First-principles data

compound  space group  functional  absorption cross section per unit volume of a small sphere in water from 400 to 700 nm [μm²/μm³]  absorption cross section per unit volume of a small sphere in water from 700 to 1350 nm [μm²/μm³]
Sn3Au3K  Pmmn  r2SCAN  15  4.0
BaAu2In2  Pnma  r2SCAN  25  4.7
GaPd2Sm  Pnma  r2SCAN  17  5.6
PtVZr2N  P4/mmm  r2SCAN  13  5.0
InZnSr  Pnma  r2SCAN  18  5.1
Pt6RhFe  P4/mmm  r2SCAN  10  2.9
Ag3Mg2Sc  P4/mmm  r2SCAN  25  4.3
Pd5Y3  Cmcm  r2SCAN  17  6.3
Hf4ZnAl  C2/m  r2SCAN  11  4.4
Ga3Rh2La3  C2/m  r2SCAN  17  5.0
Mo7Nb  P4/mmm  r2SCAN  9.5  4.0
CoCr4V5  P4/mmm  r2SCAN  7.1  4.8
CaPtZn  P-62m  r2SCAN  24  4.8
Rb2K6Au2O  P-31m  r2SCAN  21  35
CuNi3Y2Ge4  P-4m2  r2SCAN  20  6.9
Zn6Mg6Ca  P6/mmm  r2SCAN  8.6  2.4
Pd4Sr2Si3  Cmce  r2SCAN  25  6.0
Al12NiSc4  Im-3m  r2SCAN  12  4.4
In5Zn2Mg4  P2/m  r2SCAN  7.0  1.0
Ga2MgP2  P63/mmc  r2SCAN  2.5  0.18
Ag3Ca  R-3m  r2SCAN  57  1.9
CaZrIr2  P4/mmm  r2SCAN  20  5.0
ZrTiIr  Pnma  r2SCAN  12  4.8
ordered Hf0.75Zr0.25Pt3  P4/mmm  r2SCAN  6.7  1.2